Simulation summary

Task: estimate the MACE-MPA-0 (machine-learned potential) result for LiSb3O4Br2 (#38) (-2% biaxial strain in the (100) plane).
Answer: energy relative to the unstrained structure 5.208 meV per atom and avg. in-plane stress (+ = tension) -2.384 GPa

Task: estimate the TPSS result for LiSbO2 (P4/nmm).
Answer: hole effective mass (harmonic mean over directions) 0.520 m_e and optical transition energy (median) 3.953 eV

Q: What does r²SCAN give for Y2CoIr2Rh (#12)?
A: The a is 8.789 angstrom, the unit-cell parameter b is 5.334 angstrom, the cell parameter along the c axis is 5.163 angstrom, the ρ is 11.81 g/cc, the mean nearest-neighbor separation is 2.710 angstrom and the β (conventional cell) is 122.7 degrees.

Task: estimate the r²SCAN result for Pt5Au (#65).
Answer: density of states N(E) averaged over approximately EF ± 0.2 eV 1.304 states/eV per atom

Task: estimate the GGA-PBEsol result for TaCu2Al (#123).
Answer: elastic constant C33 203.5 GPa, elastic constant C44 127.0 GPa, Poisson's ratio (Voigt–Reuss–Hill average) 0.315, longitudinal sound velocity vl (polycrystalline) 5.080 km/s, transverse elastic wave velocity in the polycrystal 2.643 km/s and Debye temperature derived from elastic moduli 368.8 K

Q: What does r2SCAN+rVV10 give for VTe2 (P63mc) (at 2 GPa) (remark: doubtful)?
A: The net magnetization is 0.42 Bohr magnetons per atom.

Task: estimate the GGA-PBEsol result for BaCoO2 (Cmme) (+1.5% biaxial strain in the (010) plane).
Answer: a 5.512 angstrom, unit-cell parameter b 5.392 angstrom, cell parameter along the c axis 7.773 angstrom, ρ 6.562 g/cc, mean nearest-neighbor separation 2.170 angstrom and shortest Ba–X distance (X in the first shell) 2.687 angstrom

Q: What does optB86b-vdW give for LaAg5 (#216) (remark: doubtful: it includes the strain energy of another functional's geometry)?
A: The formation energy per atom is -0.20 eV atom⁻¹.